As0.4Te0.34Se0.26 glass
functional: DFT-r2SCAN
remark: a learned potential made the glass
static relative permittivity ε_r: 16.5

Ge0.5Te0.33S0.17 glass
functional: r2SCAN with HSE06's shift
remark: a learned potential made the glass
refractive index at 1550 nm: 4.385

Hf0.41Al0.23Lu0.21La0.15O1.71 glass
functional: r2SCAN+rVV10
remark: a learned potential made the glass
density: 7.591 g/cm³
Young's modulus of elasticity: 118 GPa
mean cationic coordination number ⟨CN⟩: 5.92
average bond distance: 2.149 angstrom
energy of formation: -3.63 eV/atom

amorphous Si83Al17 oxynitride with 46% N
functional: r2SCAN with HSE06's shift
remark: a learned potential made the glass
calculated band gap energy by the Tauc method: 5.31 eV
refractive index at 633 nm: 1.738

Te0.58Si0.22Ge0.1Sb0.1 glass
functional: DFT-r2SCAN
remark: a learned potential made the glass
static relative permittivity ε_r: 18.3

La0.66Mg0.18Hf0.11Zr0.05O1.49 glass
functional: DFT-r2SCAN
remark: a learned potential made the glass
static relative permittivity ε_r: 25.2

silicon calcium oxynitride glass (Si0.9Ca0.1O1.453N0.298)
functional: r2SCAN with HSE06's shift
remark: a learned potential made the glass
calculated band gap energy by the Tauc method: 6.16 eV
refractive index at 633 nm: 1.593

amorphous Si69Mg19Ta12 oxynitride with 20% N
functional: a learned potential
density: 3.323 g/cm³
number density (ρ_N): 74.81 atoms/nm³
mean cationic coordination number: 4.273

amorphous W56Zr36Ni8
functional: DFT-r2SCAN
remark: a learned potential made the glass
density: 12.73 g/cm³
CN_avg: 12.6
average bond distance: 2.977 angstrom
energy of formation: 0.221 eV/atom

ZnGaInOx glass (Zn:Ga:In = 41:30:29)
functional: DFT-r2SCAN
remark: a learned potential made the glass
static relative permittivity ε_r: 13.7

S0.52Ge0.48 glass
functional: r2SCAN with HSE06's shift
remark: a learned potential made the glass
refractive index at 1550 nm: 3.034

Te0.63Ge0.3Sn0.07 glass
functional: r2SCAN with HSE06's shift
remark: a learned potential made the glass
refractive index at 1550 nm: 4.667

amorphous Ge39Se61
functional: r2SCAN with HSE06's shift
remark: a learned potential made the glass; this method failed a lab check: Tauc gap, between like materials
calculated band gap energy by the Tauc method: 1.31 eV

amorphous Al61Mg23Sr16 oxynitride with 47% N
functional: r2SCAN+rVV10
remark: a learned potential made the glass
density: 3.325 g/cm³
Young's modulus of elasticity: 134 GPa
mean cationic coordination number ⟨CN⟩: 4.52
average bond distance: 2.093 angstrom
energy of formation: -2.21 eV/atom

Ga0.26Sn0.26Al0.24Zn0.24O1.51 glass
functional: DFT-r2SCAN
remark: a learned potential made the glass
static relative permittivity ε_r: 11.7

As0.39Te0.31Sb0.17In0.13 glass
functional: r2SCAN+rVV10
remark: a learned potential made the glass
density: 5.663 g/cm³
Young's modulus of elasticity: 27.7 GPa
CN_avg: 3.04
average bond distance: 2.730 angstrom
energy of formation: -0.00993 eV/atom

Te0.6Se0.35As0.05 glass
functional: r2SCAN+rVV10
remark: a learned potential made the glass
density: 5.297 g/cm³
Young's modulus of elasticity: 16.8 GPa
CN_avg: 2.23
average bond distance: 2.669 angstrom
energy of formation: 0.0982 eV/atom

La0.54Ta0.24Zr0.22O1.85 glass
functional: r2SCAN+rVV10
remark: a learned potential made the glass
density: 6.598 g/cm³
Young's modulus of elasticity: 91.0 GPa
mean cationic coordination number ⟨CN⟩: 6.65
average bond distance: 2.322 angstrom
energy of formation: -3.60 eV/atom

amorphous Bi53Zr38Ta9 oxide
functional: r2SCAN+rVV10
remark: a learned potential made the glass
density: 7.485 g/cm³
Young's modulus of elasticity: 74.0 GPa
mean cationic coordination number ⟨CN⟩: 5.68
average bond distance: 2.195 angstrom
energy of formation: -2.46 eV/atom

amorphous Zr52Si33La15 oxide
functional: r2SCAN+rVV10
remark: a learned potential made the glass
density: 4.720 g/cm³
Young's modulus of elasticity: 107 GPa
mean cationic coordination number ⟨CN⟩: 5.81
average bond distance: 2.101 angstrom
energy of formation: -3.46 eV/atom

Si0.42Se0.31Te0.27 glass
functional: DFT-r2SCAN
remark: a learned potential made the glass
static relative permittivity ε_r: 8.75

In0.51Sn0.35Mg0.14O1.6 glass
functional: DFT-r2SCAN
remark: a learned potential made the glass
static relative permittivity ε_r: 15.1

Hf0.37La0.31Al0.25Ta0.07O1.75 glass
functional: r2SCAN+rVV10
remark: a learned potential made the glass
density: 6.968 g/cm³
Young's modulus of elasticity: 110 GPa
mean cationic coordination number ⟨CN⟩: 5.97
average bond distance: 2.174 angstrom
energy of formation: -3.59 eV/atom

Ga0.49Si0.29In0.22O1.65 glass
functional: r2SCAN with HSE06's shift
remark: a learned potential made the glass
calculated band gap energy by the Tauc method: 3.62 eV
refractive index at 633 nm: 1.790

zirconium aluminum oxynitride glass (Zr0.58Al0.42O1.634N0.104)
functional: r2SCAN with HSE06's shift
remark: a learned potential made the glass
calculated band gap energy by the Tauc method: 4.52 eV
refractive index at 633 nm: 2.057

aluminum lutetium zirconium oxynitride glass (Al0.51Lu0.41Zr0.08O0.616N0.616)
functional: DFT-r2SCAN
remark: a learned potential made the glass
static relative permittivity ε_r: 13.6

aluminum zirconium hafnium yttrium oxynitride glass (Al0.59Zr0.26Hf0.1Y0.05O1.1N0.387)
functional: r2SCAN with HSE06's shift
remark: a learned potential made the glass
calculated band gap energy by the Tauc method: 3.84 eV
refractive index at 633 nm: 2.048

amorphous Ge9Si9S82
functional: r2SCAN+D3
remark: a learned potential made the glass
ΔE_f: -0.218 eV/atom

amorphous La59Al32Si9 oxide
functional: a learned potential
density: 5.061 g/cm³
number density (ρ_N): 65.84 atoms/nm³
mean cationic coordination number: 5.77

non-crystalline Fe0.55B0.23Hf0.11Ni0.11
functional: DFT-r2SCAN
remark: a learned potential made the glass
density: 8.775 g/cm³
CN_avg: 12.0
average bond distance: 2.510 angstrom
energy of formation: -0.0797 eV/atom

aluminum silicon hafnium zirconium oxynitride glass (Al0.39Si0.31Hf0.21Zr0.09O0.829N0.651)
functional: r2SCAN with HSE06's shift
remark: a learned potential made the glass
calculated band gap energy by the Tauc method: 3.97 eV
refractive index at 633 nm: 2.028

glassy Hf0.45Al0.3Ta0.25Ox
functional: DFT-r2SCAN
remark: a learned potential made the glass
static relative permittivity ε_r: 15.5